First-principles data

Crystal & System & measured & Theory & Remark & Result \\
\hline
Ir (111)/Ta$_{2}$O$_{5}$ (100) interface & - & - & r2SCAN+rVV10 & this method failed a lab check: a work of adhesion's change between two substrates & work of separation (WoS) 1.06 J/m2; adhesion energy W$_{ad}$ (capped at twice the metal's surface energy) 1.06 J/m2; Young contact angle θ$_{Y}$ 129 degrees \\
P6$_{3}$/mmc Ti$_{2}$AlN (10-10)/P2$_{1}$/m ZrSe$_{3}$ (001) interface & - & - & r2SCAN+rVV10 with HSE06 band edges & this method failed a lab check: a barrier's change between two metals on one substrate & Schottky barrier to the conduction band 0.14 eV; Schottky barrier to the valence band 0.81 eV \\
R-3m Bi$_{3}$Se$_{4}$ (0001)/P6$_{3}$/mmc Nb$_{2}$AlC (0001) junction & - & - & r2SCAN+rVV10 & - & work of interfacial separation 1.97 J/m2; shortest distance across the interface 2.36 angstrom; work function of Bi$_{3}$Se$_{4}$ minus that of Nb$_{2}$AlC 0.25 eV \\
F-43m AlAs (110) on Fd-3m Ge (110) & - & the interface of Ge with AlAs: valence band offset 0.95 eV (in size, amorphous Ge deposited on AlAs(110), photoemission) & DFT-HSE06 & - & VBO (AlAs − Ge) -1.19 eV \\
Ta3La on amorphous Al2O3 & - & - & DFT-r2SCAN & a learned potential made the glass & metal work function after separation from the dielectric 2.664 eV; unrelaxed work of separation 2.432 J/m2 \\
R-3c AlF$_{3}$ (10-14)/Fm-3m Rh (111) junction & - & - & r2SCAN+rVV10 & this method missed its lab check & film material's bulk static relative permittivity normal to the interface 4.94; bulk-crystal electronic permittivity of the film material in the film's out-of-plane direction 1.98 \\
substitutional Ga on the Si site at the 4H-SiC(0001)/SiO$_{2}$ interface & at a coverage of 1.74 × 10¹⁴ atoms cm⁻² & - & DFT-HSE06 & energies inside the insulator are largely the cost of charging the slab; an idealized interface; this method failed its lab check & ΔE(X_Si, 4H-SiC bulk) vs. main interface site 0.25 eV; relative energy of the substitutional impurity on the Si site in the third atomic layer of 4H-SiC, referenced to the main interface site 0.00 eV \\
Mg(0001) on Y2SiO5(001) (X2 oxyorthosilicate structure) & - & - & r2SCAN+rVV10 & this method failed its lab check & work of separation (WoS) 1.09 J/m2; adhesion energy W$_{ad}$ (capped at twice the metal's surface energy) 1.09 J/m2; Young contact angle θ$_{Y}$ 50 degrees \\
interface between WC and ZnO (0001) & - & - & DFT-r2SCAN & - & interface energy E$_{int}$ -0.53 J/m2 \\
Pm-3m LaAlO$_{3}$ (110)/Ia-3 Y$_{2}$O$_{3}$ (110) junction & - & - & r2SCAN+rVV10 & - & work of interfacial separation 1.63 J/m2; shortest distance across the interface 2.20 angstrom; dipole potential step across the interface 1.20 eV \\
a-Nb$_{0.9}$Al$_{0.1}$O$_{2.4}$ deposited on 4H-SiC & - & - & r2SCAN with hybrid band edges & a learned potential made the glass & hole barrier height 2.399 eV \\
I-42d CdSnP$_{2}$ (101) on I-42d CuInSe$_{2}$ (101), lattice match 2 & - & - & DFT-HSE06 & this method missed its lab check & VBO (CdSnP$_{2}$ − CuInSe$_{2}$) 0.05 eV; CBO (CdSnP$_{2}$ − CuInSe$_{2}$) 0.52 eV \\